{"compound": "Sr2GaO3H", "space_group": "I4mm", "method": "MACE-MPA-0 (machine-learned potential)", "remark": "without LO-TO splitting", "highest optical phonon frequency at Γ [cm-1]": 885}
{"compound": "Ba2PI", "space_group": "R-3m", "method": "PET-OMat-S (machine-learned potential)", "remark": "without LO-TO splitting", "highest optical phonon frequency at Γ [cm-1]": 199}